DFT results

We ran r2SCAN on orthorhombic BaAu2SiS4 (I222) and found that its compression modulus is 34 GPa.